Computed values

Crystal, Symmetry, Functional, Distance between the nearest germanium and oxygen atoms [Å], Distance between the nearest lithium and oxygen atoms [Å], Distance between the nearest tin and oxygen atoms [Å]
ordered Li2Sn0.5Ge0.5O3, C2, r2SCAN meta-GGA, 1.91, 2.03, 2.06